{"compound": "LaPd4CuGa2", "space_group": "R-3m", "method": "r2SCAN", "width of hyperbolic range [eV]": 0.00, "mean interband ε2 from 800 to 2500 nm": 45}
{"compound": "MgNb2O6", "space_group": "P42/mnm", "method": "r2SCAN shifted to the HSE06 gap", "onset of direct absorption at 1 per μm [eV]": 4.15, "calculated onset above band gap [eV]": 0.57, "onset of direct absorption at 10 per μm [eV]": 4.20, "direct absorption at 589 nm [per μm]": 0.00, "efficiency of an ideal solar cell 0.5 μm thick by direct absorption [%]": 0.0}
{"compound": "PdAg2Ga8", "space_group": "C2/m", "method": "r2SCAN", "permittivity at 633 nm (ε1)": -24, "permittivity at 633 nm (ε2)": 34}
{"compound": "Ac4IrBr5", "space_group": "Immm", "method": "r2SCAN+rVV10", "reflectance (450 nm) [%]": 19, "reflectance (550 nm) [%]": 17, "reflectance (633 nm) [%]": 21, "reflectance (650 nm) [%]": 20}
{"compound": "Mg4Pd5Sn", "space_group": "P4/mmm", "method": "r2SCAN", "resistivity times mean free path along worst axis [×10⁻¹⁶ Ω m²]": 13.5}
{"compound": "TaRhIrCu", "space_group": "F-43m", "method": "r2SCAN", "remark": "metallic, and in good metals electrons carry most of the heat", "bulk over shear modulus": 3.86, "longitudinal sound speed [km/s]": 4.79, "transverse sound speed [km/s]": 2.10, "mean sound speed [km/s]": 2.37, "Debye temperature [K]": 290, "minimum lattice thermal conductivity [W/(m K)]": 0.85}
{"compound": "CuZn2Al", "space_group": "Pmmn", "method": "r2SCAN", "bulk modulus [GPa]": 107}
{"compound": "CsRb2KV2O7", "space_group": "C2/m", "method": "r2SCAN", "calculated band gap [eV]": 3.87}